Computed values

Ta4VPd (space group Amm2); MACE-MPA-0 (machine-learned potential); formation energy -0.08 eV/atom
AlCl6Cs2Li (space group #164); PET-OMat-S+D3(BJ) (machine-learned potential); elastic constant C44 4.92 GPa; Poisson's ratio (Hill average) 0.271
NaAuO2 (space group Cmcm), (100) surface, 3.6 Å film; r2SCAN+D4; electron affinity 2.98 eV
Mo3NbW2 (space group #65); HSE06 (remark: doubtful: it includes the strain energy of another functional's geometry); formation energy -0.06 eV/atom
CuTi3 (space group #123); r2SCAN; calculated band gap 0.00 eV
Mo13Ta3 (space group #38); vdW-DF2; density of states within about 0.4 eV of the Fermi level 0.558 states/eV per atom
Ge3Ir2Ti3 (space group #189), (10-10) surface plane, film 6.1 angstroms in thickness; HSE06 (remark: doubtful: it includes the strain energy of another functional's geometry); surface energy 2.19 J/m2
Au12Cu3Zn (space group P4/mmm), In substituting for Au (site 3 of 5), 8.33% In; PBEsol; density of states within about 0.4 eV of the Fermi level 0.303 states/eV per atom
KLiMgO2 (space group C2/m), (110) surface, 9.5 Å film; rMGGAC; ionization energy 3.64 eV
AlCN2Ti4 (space group #194); HISS; density of states within about 0.4 eV of the Fermi level 0.271 states/eV per atom
CdI2-type zirconium(IV) telluride, barium atom occupying a zirconium lattice site (Ba_Zr), 1 out of 9; r2SCAN+rVV10; substitution energy 1.29 eV
GeMn2Rh3 (space group #164), neutral manganese antisite on the rhodium site (Mn_Rh) (next to 2 Ge and 6 Mn), 36-site supercell, all Δμ = 0 relative to the elemental phases; MACE-MPA-0 (machine-learned potential); formation energy 1.21 eV
ordered Ge0.3125Si0.6875 (space group #8), neutral vacancy on the germanium sublattice (V_Ge) (site 4 of 5), in the germanium-rich limit, using a cell of 32 atoms; PET-MAD-S 1.6 (machine-learned potential) (remark: doubtful: a label or description may not fit the structure that was computed); formation energy 3.38 eV
CoErGa5 (space group #123), neutral vacancy on the cobalt sublattice (V_Co), 28-site supercell, all Δμ = 0 relative to the elemental phases; r2SCAN (remark: doubtful: it includes the strain energy of another functional's geometry); formation energy 1.65 eV
Ca4La (space group R-3m), (11-20) surface, 5.7 Å film; r2SCAN; work function 2.84 eV
Au2CuPd2 (space group #12); PBEsol; volume 15.0 Å³/atom
FeIO6Rb (space group #149), (11-20) surface plane, film 10.1 angstroms in thickness; r2SCAN (remark: doubtful); surface energy 0.74 J/m2
HfMoSi4 (space group P4/mmm), (110) surface, 9.1 Å film; r2SCAN; work function 4.17 eV
Rh4Y3Zr (space group #123), neutral vacancy on the yttrium sublattice (V_Y) (14-fold site), supercell of 32 atoms; HSE06; density of states within about 0.4 eV of the Fermi level 0.414 states/eV per atom
CdInPSe (space group #160), (11-20) surface plane, film 8.4 angstroms in thickness; PBEsol; electron affinity 4.17 eV
Ag2In (space group #62), (100) surface plane, film 11.9 angstroms in thickness; r2SCAN; surface energy 0.82 J/m2
SbScSe2Te (space group #8), isolated sheet, 1-layer-thick film; rVV10; cleavage energy 0.42 J/m2
NiS6Ta3 (space group #182), neutral nickel antisite on the sulfur site (Ni_S), 40-site supercell, all Δμ = 0 relative to the elemental phases; r2SCAN; formation energy 3.49 eV
Ti3Al (trititanium aluminide) (space group #194), gold atom occupying an aluminum lattice site (Au_Al), 1 out of 6; HSE06 (remark: doubtful: it includes the strain energy of another functional's geometry); substitution energy 0.71 eV
L12 NbRu3, lanthanum atom occupying a niobium lattice site (La_Nb), 1 out of 8; optB88-vdW (remark: doubtful: it includes the strain energy of another functional's geometry); substitution energy 2.22 eV
vanadium(IV) oxide(R); r2SCAN+rVV10; density of states within about 0.4 eV of the Fermi level 0.459 states/eV per atom; spin polarisation near the Fermi level 99.54 %; largest spin moment on one atom 0.954 μB
N2SiTi3 (space group #194), aluminum atom occupying a silicon lattice site (Al_Si), 1 out of 8; r2SCAN; substitution energy -0.04 eV
Cd2Mg2STe3 (space group #1), arsenic atom occupying a tellurium lattice site (As_Te) (next to 3 Cd and 1 Mg), 1 out of 12; HSE06; calculated widest gap near the Fermi level 1.789 eV; calculated gap between filled and empty levels 0.000 eV
wurtsalt N2ZnZr, germanium atom occupying a nitrogen lattice site (Ge_N) (6-fold site), 1 out of 18; HSE06; calculated widest gap near the Fermi level 0.935 eV; calculated gap between filled and empty levels 0.935 eV; net spin moment of the cell 1 μB; largest spin moment on one atom 0.266 μB
rock-salt ThC (space group Fm-3m); PBEsol; calculated band gap 0.00 eV; vs experiment: band gap = 0 eV (a metal, no gap)
AlBa2 (space group #12); PET-MAD-S 1.6 (machine-learned potential); bulk modulus 15 GPa
HfZr2Pt4Sb4 (space group Fmm2), Co substituting for Pt, 1 in 12; HSE06 (remark: doubtful: a missing or small moment may come from starting with too little spin, or none); calculated widest gap near the Fermi level 1.217 eV; calculated gap between filled and empty levels 0.000 eV; net spin moment of the cell 0.000 μB; largest spin moment on one atom 0.000 μB